In3Al2GaS2Se4 in Cm, No. 8 by PBE+D3(BJ) → mean nearest-neighbour (NN) distance of gallium for a coordination number of 4 2.516 Å, mean nearest-neighbour (NN) distance of aluminum for a coordination number of 4 2.492 Å
monoclinic InGaO3 by DFT (PBE) → mean nearest-neighbour (NN) distance of gallium for a coordination number of 4 1.882 Å
Ga8PAs7 in Cm, No. 8 by DFT (PBE) → mean nearest-neighbour (NN) distance of gallium for a coordination number of 4 2.476 Å
InGaN2 in Pm, No. 6 by DFT (PBE) → mean nearest-neighbour (NN) distance of gallium for a coordination number of 4 2.015 Å
AlGa3O6 in Cm by DFT (PBE) → mean nearest-neighbour (NN) distance of gallium for a coordination number of 4 1.903 Å, mean nearest-neighbour (NN) distance of aluminum for a coordination number of 4 1.917 Å
In3GaSe4 in P1 by PBE+D3(BJ) → mean nearest-neighbour (NN) distance of gallium for a coordination number of 4 2.563 Å
ScIn2GaAl2N6 in Cm by DFT (r2SCAN) → mean nearest-neighbour (NN) distance of gallium for a coordination number of 4 1.975 Å, mean nearest-neighbour (NN) distance of indium for a coordination number of 4 2.144 Å
InGa5N6 in Cm, No. 8 by DFT (PBE) → mean nearest-neighbour (NN) distance of gallium for a coordination number of 4 1.984 Å
Al5GaP2As3Sb in Cm, No. 8 by DFT (r2SCAN) → mean nearest-neighbour (NN) distance of gallium for a coordination number of 4 2.426 Å, mean nearest-neighbour (NN) distance of aluminum for a coordination number of 4 2.474 Å
In2AlGaAs3Sb in Pm, No. 6 by DFT (PBEsol) → mean nearest-neighbour (NN) distance of gallium for a coordination number of 4 2.530 Å, mean nearest-neighbour (NN) distance of aluminum for a coordination number of 4 2.507 Å
Al6Ga2PAs7 in Cm, No. 8 by DFT (PBE) → mean nearest-neighbour (NN) distance of gallium for a coordination number of 4 2.473 Å, mean nearest-neighbour (NN) distance of aluminum for a coordination number of 4 2.471 Å
In2GaAsP2 in Cc, No. 9 by DFT (r2SCAN) → mean nearest-neighbour (NN) distance of gallium for a coordination number of 4 2.404 Å, mean nearest-neighbour (NN) distance of indium for a coordination number of 4 2.582 Å
Ag2AlGaSe2Te2 in C2, No. 5 by DFT (PBEsol) → mean nearest-neighbour (NN) distance of gallium for a coordination number of 4 2.531 Å
In4AlGa3P6As2 in Pm, No. 6 by DFT (PBE) → mean nearest-neighbour (NN) distance of gallium for a coordination number of 4 2.452 Å, mean nearest-neighbour (NN) distance of aluminum for a coordination number of 4 2.439 Å
In3GaAs2Sb2 in Fmm2, No. 42 by DFT (PBE) → mean nearest-neighbour (NN) distance of gallium for a coordination number of 4 2.610 Å
In3Al2GaS3Se3 in Cm, No. 8 by PBE+D3(BJ) → mean nearest-neighbour (NN) distance of gallium for a coordination number of 4 2.520 Å, mean nearest-neighbour (NN) distance of aluminum for a coordination number of 4 2.468 Å
AlGa2N3 in Cmc2_1, No. 36 by DFT (PBEsol) → mean nearest-neighbour (NN) distance of gallium for a coordination number of 4 1.950 Å
InGa2Al2AsSb4 in C2, No. 5 by DFT (r2SCAN) → mean nearest-neighbour (NN) distance of gallium for a coordination number of 4 2.623 Å, mean nearest-neighbour (NN) distance of indium for a coordination number of 4 2.794 Å
In4Ga2As3Sb3 in Cm, No. 8 by DFT (PBE) → mean nearest-neighbour (NN) distance of gallium for a coordination number of 4 2.621 Å
In4AlGaP3As3 in Cm, No. 8 by DFT (PBE) → mean nearest-neighbour (NN) distance of gallium for a coordination number of 4 2.501 Å, mean nearest-neighbour (NN) distance of aluminum for a coordination number of 4 2.474 Å
In2GaAl3P6 in Cm, No. 8 by DFT (PBEsol) → mean nearest-neighbour (NN) distance of gallium for a coordination number of 4 2.352 Å, mean nearest-neighbour (NN) distance of indium for a coordination number of 4 2.514 Å
ScIn2AlGa2N6 in Cm, No. 8 by DFT (PBE) → mean nearest-neighbour (NN) distance of gallium for a coordination number of 4 2.003 Å, mean nearest-neighbour (NN) distance of aluminum for a coordination number of 4 1.944 Å
InGa3P3As in Amm2, No. 38 by DFT (PBE) → mean nearest-neighbour (NN) distance of gallium for a coordination number of 4 2.434 Å
GaBAl6N8 in Cm, No. 8 by DFT (PBE) → mean nearest-neighbour (NN) distance of gallium for a coordination number of 4 1.950 Å, mean nearest-neighbour (NN) distance of boron for a coordination number of 4 1.711 Å